compound; space group; method; modulus of rigidity [GPa]; elastic modulus [GPa]
lanthanum telluride LaTe2; No. 129; r2SCAN meta-GGA; 26.5; 69